Calculations on CdSb in Pbca with rVV10 yield an E_form of -0.03 eV atom⁻¹. In the lab, it shows a formation enthalpy of -14.4 kJ/mol (298 K).
With r²SCAN+U, we obtain for MgCoFeO4 in P4122 an E_form of -1.91 eV atom⁻¹.
Calculations on Pu2N2Se in P-3m1 with DFT (r2SCAN) yield an E_form of -1.70 eV atom⁻¹.
Calculations on Ca8ZnAl2 in C2/m with DFT (r2SCAN) yield an E_form of -0.16 eV atom⁻¹.
Calculations on Cs3BiF7 in Cm with DFT (r2SCAN) yield an E_form of -2.68 eV atom⁻¹.
With revTPSS, we obtain for SrCd2Sb2 in P-3m1 an E_form of -0.50 eV atom⁻¹.
Calculations on K2PaPuO6 in P4/mmm with DFT (r2SCAN) yield an E_form of -3.07 eV atom⁻¹.
Calculations on ZrCl3 in P63/mcm with r²SCAN+D4 yield an E_form of -2.11 eV atom⁻¹. Experimentally, ZrCl3 (phase not stated) has a formation enthalpy of -170.7 kcal/mol (298 K).
Calculations on Sr5BiAs2 in I4/mcm with r²SCAN+rVV10 yield an E_form of -1.25 eV atom⁻¹.
With DFT (r2SCAN), we obtain for La6PN4 in Cmcm an E_form of -1.45 eV atom⁻¹.
Calculations on AgSbO3 in Fd-3m with revTPSS yield an E_form of -0.98 eV atom⁻¹.
Calculations on Fe2GaAl in P4/mmm with DFT (r2SCAN) yield an E_form of -0.18 eV atom⁻¹.
With r²SCAN+rVV10, we obtain for Ba6PdAs2 in C2/m an E_form of -0.84 eV atom⁻¹.
Calculations on CaBiF6 in R-3 with DFT (r2SCAN) yield an E_form of -2.91 eV atom⁻¹.
Calculations on V5Ge3 in I4/mcm with r²SCAN0 yield an E_form of -0.69 eV atom⁻¹. In experiments on it, the formation enthalpy is -331.8 kJ/mol (tetragonal, 298 K).
Calculations on Ba2CoSbO6 in C2/m with r²SCAN+U yield an E_form of -2.27 eV atom⁻¹.
With r²SCAN+rVV10, we obtain for Ba6AuP2I3 in C2/m an E_form of -1.50 eV atom⁻¹.
Calculations on CoFeTe4 in P21/c with DFT (r2SCAN) yield an E_form of -0.08 eV atom⁻¹.
With r²SCAN0, we obtain for η-Ti4Ni2O an E_form of -1.12 eV atom⁻¹.
With DFT (r2SCAN), we obtain for Ca5NbN4F2 in Amm2 an E_form of -1.92 eV atom⁻¹.
Calculations on TiNiSb in F-43m with r²SCAN0 yield an E_form of -0.64 eV atom⁻¹.
Calculations on alpha-V2O5 in Pmmn with optB88-vdW yield an E_form of -2.49 eV atom⁻¹. As measured, V2O5 (Pmmn) has a formation enthalpy of -2.296 eV/atom (298.15 K).
Calculations on CsLiTe2 in I-42d with r²SCAN+rVV10 yield an E_form of -0.94 eV atom⁻¹.
With r²SCAN0, we obtain for C40 VSi2 an E_form of -0.53 eV atom⁻¹. Experimentally, it has a formation enthalpy of -125.52 kJ/mol (298 K).